We ran r2SCAN+U on SrMn4O8 (space group C2/m) and found that its total magnetic moment per atom is 1.08 μB per atom. When paramelaconite (Cu<sub>4</sub>O<sub>3</sub>) is calculated with r2SCAN, the total magnetic moment per atom is 0.00 μB per atom.